First-principles data

1. SnGd3C (space group No. 221): optPBE-vdW density of states N(E) averaged over approximately E_F ± 0.2 eV 0.655 states/eV per atom, spin polarization near E_F -30.93 %, largest on-site spin moment 6.831 Bohr magnetons
2. GaAlIn2Se4 (space group No. 1), biaxially strained by +1.6% in the (010) plane: DFT (PBEsol) longest Al bond length in the first coordination shell 2.440 Å, out-of-plane strain ε_⊥ for the (010) orientation -1.473 %
3. AlInSc3N5 (space group No. 160), (10-10) plane strained biaxially by +1.5%, remaining dimensions unchanged: DFT (PBEsol) (remark: doubtful) electron effective mass m* 0.45 m_e
4. IrKSe2 (space group No. 164): DFT (r2SCAN) c13 34.28 GPa, c33 89.62 GPa, c44 30.21 GPa, Poisson's ratio ν_H in the Hill approximation 0.262, speed of sound (longitudinal, polycrystalline) 4.034 km s⁻¹, polycrystalline transverse sound velocity 2.292 km s⁻¹